DFT results

compound; space group; case; functional; remark; result; observed
wurtzite InP; -; (11-20) slab, 6.3 Å slab; PBE; -; electron affinity 4.17 eV; InP (F-43m): electron affinity = 4.4 eV (approximate value)
PdNiGeSi; No. 26; -; PBE; -; density of states within about 0.2 eV of the Fermi level 0.247 states/eV per atom; -
TaP4; P4/mmm; (101) surface, 10.8 Å film; PBE; -; density of states within about 0.2 eV of the Fermi level 0.452 states/eV per atom; -
LiAuS; Fddd; Cd substituting for Li, 1 in 8; PBE+D3(BJ); doubtful: the moment doesn't fit the electron count, so bands are partly filled on this k-mesh; "net spin moment of the cell 0.568 μB; largest spin moment on one atom 0.243 μB"; -
ordered Hf0.5Zr0.5O2; No. 88; N substituting for O (NO), 6.25% N doping; PBE; -; "net spin moment of the cell 1 μB; largest spin moment on one atom 0.511 μB"; -
AlVO4; No. 119; (100) slab, 7.4 Å slab; r2SCAN; doubtful: it includes the strain energy of another functional's geometry; surface energy 0.42 J/m2; -
ordered Sc0.6In0.4N; No. 12; (100) slab, 9.2 Å slab; HSEsol; -; calculated band gap 0.00 eV; -
ZnSiN2; No. 166; Al substituting for Zn (AlZn), substituted fraction x = 1/7; r2SCAN; -; "lattice constant a 2.838 Å; lattice constant c 14.79 Å; mean distance from the doped site to its 6 nearest neighbours 2.111 Å; change in volume per atom 0.375 %"; -